DFT results

r2SCAN run on GaN3Sr3 (P6_3/m) finished: distance to the next valence band = 0.00 eV
r2SCAN run on Ca2Cs3F9Sr (P-3m1) finished: distance to the next valence band = 0.00 eV
r2SCAN run on strontium peroxide (SrO2) (Immm) finished: distance to the next valence band = 0.42 eV
r2SCAN run on Ba2Lu2O5 (Ima2) finished: distance to the next valence band = 0.08 eV
r2SCAN run on UTiO5 (C2/c) finished: distance to the next valence band = 0.10 eV
r²SCAN+rVV10 run on Pb3GaCl7 (C2/m) finished: distance to the next valence band = 0.21 eV
r2SCAN run on BaInO6SbSr (F-43m) finished: distance to the next valence band = 0.00 eV
r²SCAN+rVV10 run on CuK2Rb3Sb2 (R-3m) finished: distance to the next valence band = 0.00 eV
r2SCAN run on Li2B12H12 (P21/c) finished: distance to the next valence band = 0.00 eV
r²SCAN+rVV10 run on Ag2I4KTl (I222) finished: distance to the next valence band = 0.46 eV
r²SCAN+rVV10 run on C10H10BrF6N2P (P2_1/c) finished: distance to the next valence band = 0.00 eV
r²SCAN+rVV10 run on KSe2Tm (R-3m) finished: distance to the next valence band = 0.00 eV
r²SCAN+rVV10 run on CsHRb2Te (P4/mmm) finished: distance to the next valence band = 0.00 eV
r²SCAN+rVV10 run on C14H14O4 (P2_1) finished: distance to the next valence band = 0.02 eV
r²SCAN+rVV10 run on C13H13NO2S (P-1) finished: distance to the next valence band = 0.00 eV
r2SCAN run on As4Ca3Si2 (P2_1/c) finished: distance to the next valence band = 0.13 eV